Formula, Symmetry, Case, Functional, Remark, Surface energy [J/m²], experiment
rutile SnO2, P42/mnm, "(100) surface, 11.9 Å film", r²SCAN, doubtful: it includes the strain energy of another functional's geometry, 1.52, -
TiTaSi4, F222, "(110) surface plane, d_slab = 6.2 Å", GGA-PBEsol, -, 2.75, -
WNi, P4/mmm, "(110) surface plane, d_slab = 9.3 Å", AM05, doubtful: it includes the strain energy of another functional's geometry, 3.31, -
SiO2, I41/amd, "(100) surface plane, d_slab = 5.3 Å", PET-OMat-S (machine-learned potential), -, 1.15, SiO2 (phase not stated): mean surface energy 0.307 J/m² (silica)
omega-Ti, -, "(11-20) surface plane, d_slab = 4.5 Å", MACE-MPA-0 (machine-learned potential), -, 1.70, "Ti (phase not stated): mean surface energy 1.7 J/m² (high temperature, printed temperature unit doubtful)"
MnP-type PdSi, Pnma, "(010) surface, 6.9 Å film", PET-OMAD-S (machine-learned potential), -, 1.52, -
GaAlNP, P3m1, "(11-20) surface, 5.3 Å film", DFT-LDA, doubtful: it includes the strain energy of another functional's geometry, 0.83, -
InGaAlAs3, Imm2, "(010) surface, 4.2 Å film", RPBE, doubtful: it includes the strain energy of another functional's geometry, 0.35, -
marcasite-type NaO2, -, "(010) surface plane, d_slab = 13.9 Å", revPBE, doubtful: it includes the strain energy of another functional's geometry, 0.22, -
InGa2P3, Imm2, "(010) surface plane, d_slab = 5.9 Å", MACE-MPA-0 (machine-learned potential), -, 0.67, -
Ti3CN2, Immm, "(001) surface plane, d_slab = 18.0 Å", GGA-PBEsol, -, 2.92, -
InAlO3, C2/m, "(001) surface, 5.9 Å film", PBE+D3(BJ), doubtful: it includes the strain energy of another functional's geometry, 1.45, -
HfTiO4, Pmn21, "(100) surface, 7.8 Å film", PBEsol+U, doubtful: it includes the strain energy of another functional's geometry, 0.60, -
rock-salt ZrN, Fm-3m, "(001) surface, 11.5 Å film", GGA-PBE, -, 1.38, -
LuNi2B2C, I4/mmm, "(100) surface plane, d_slab = 6.8 Å", r²SCAN, doubtful: it includes the strain energy of another functional's geometry, 2.50, -
HfMoAs4, Cm, "(010) surface plane, d_slab = 8.4 Å", MACE-MPA-0 (machine-learned potential), -, 1.29, -